DFT results

DFT (r2SCAN) predicts that Ti2MoPt [P4/mmm] has an incompressibility of 196 GPa. DFT (r2SCAN) predicts that KNiCl3 [Pm-3m] (on the lattice of KHgCl3) has an incompressibility of 10 GPa. PET-OMat-S (machine-learned potential) predicts that Co3PtNi4 [Cm] has an incompressibility of 169 GPa. MACE-MPA-0 (machine-learned potential) gives ZrCu2Pb [P63/mmc] an incompressibility of 105 GPa. GFN1-xTB (tight binding) gives skippenite (Bi2Se2Te) [R-3m] an incompressibility of 38 GPa. DFT (PBEsol) predicts that FeB2 [P6/mmm] (keeping the TaB2 lattice) has an incompressibility of 97 GPa. MACE-MPA-0 (machine-learned potential) predicts that Pb4CaO5 [I4/m] has an incompressibility of 49 GPa. PET-OMAD-S (machine-learned potential) predicts that SrAuAl2Ge [I4mm] has an incompressibility of 71 GPa. PET-MAD-S 1.6 (machine-learned potential) gives Ag2BiGaSe4 [P-1] (P-1 order) an incompressibility of 37 GPa. DFT (r2SCAN) predicts that W2Mo5 [I4/mmm] has an incompressibility of 286 GPa. PET-OMat-S (machine-learned potential) gives MgZn2SSe2 [Cmc21] an incompressibility of 56 GPa. MACE-MPA-0 (machine-learned potential) predicts that BiSbSe3 [P-1] has an incompressibility of 17 GPa. EAM (force field) gives Co3PtPdNi7 [Pmmm] an incompressibility of 181 GPa. PET-OMat-S (machine-learned potential) gives Nb4CuTe8 [F-43m] an incompressibility of 59 GPa. PET-OMat-S (machine-learned potential) predicts that Hf3Rh4Ni [P4/mmm] has an incompressibility of 179 GPa. DFT (PBEsol) gives YAuPd4 [F-43m] an incompressibility of 159 GPa. MACE-MPA-0 (machine-learned potential) gives Na3SbO4 [P-43n] an incompressibility of 46 GPa. MACE-MPA-0 (machine-learned potential) gives Zr2MgN [Cmcm] an incompressibility of 78 GPa. PET-OMat-S (machine-learned potential) predicts that Fe3Ru2Pt4Ni3 [P2/m] (remark: not the ground state) has an incompressibility of 87 GPa. MACE-MPA-0 (machine-learned potential) predicts that Y4HfPt5 [P4/mmm] has an incompressibility of 116 GPa. DFT (PBEsol) predicts that CoPt2Cu [P4/mmm] has an incompressibility of 239 GPa. MEAM (force field) gives MnFe5Ni6 [Cmmm] an incompressibility of 176 GPa. PET-MAD-S 1.6 (machine-learned potential) gives Ti3Ir2PdGaAl2 [Amm2] an incompressibility of 162 GPa. DFT-LDA predicts that BSeS [P-1] has an incompressibility of 19 GPa. MACE-MPA-0 (machine-learned potential) predicts that Ge2ZrTiO6 [Pm] has an incompressibility of 90 GPa. PET-OMat-S (machine-learned potential) predicts that Sc4ZrHg [P4/mmm] has an incompressibility of 63 GPa. PET-OMat-S (machine-learned potential) gives KScTe2 [R-3m] (keeping the RbScTe2 lattice) an incompressibility of 23 GPa. DFT (PBEsol) predicts that Ca2Sc3Se6 [C2/m] (on the lattice of Ca2Sc3S6) has an incompressibility of 91 GPa. PET-OMat-S (machine-learned potential) gives MgErCu2 [Fm-3m] (remark: not the ground state) an incompressibility of 70 GPa. MACE-MPA-0 (machine-learned potential) predicts that Ni2Al3 [I4/mmm] has an incompressibility of 152 GPa. MACE-MPA-0 (machine-learned potential) gives TiMoN2 [R-3m] an incompressibility of 278 GPa. MACE-MPA-0 (machine-learned potential) predicts that Ag2CdGeS3Se [Cm] has an incompressibility of 49 GPa.